Calculated properties

r2SCAN predicts that hollandite KCr₄O₈ has a largest atomic moment of 1.94 μB, a magnetisation of 0.75 T and a size of the spin polarisation at Fermi level of 100 %. When it is measured, the saturation moment per atom is 0.68 μB.

HSE06 predicts that Sm₄Fe₃GeO₁₂ in P1 (remark: 4f moments left out) has a largest atomic moment of 3.91 μB, a magnetisation of 0.00 T and a lead of parallel spins over the best other order of -104 meV per magnetic atom.

r2SCAN gives Ca₃Mn₃Sn₂Ge in P-62m (remark: the magnetic order is undecided) a largest atomic moment of 4.29 μB, a magnetisation of 0.00 T, a size of the spin polarisation at Fermi level of 0.0 % and a lead of parallel spins over the best other order of -134.6 meV per magnetic atom.

r2SCAN+rVV10 gives OsO₂F in C222₁ a largest atomic moment of 0.74 μB, a magnetisation of 0.00 T, a size of the spin polarisation at Fermi level of 0.0 % and a lead of parallel spins over the best other order of -53.1 meV per magnetic atom.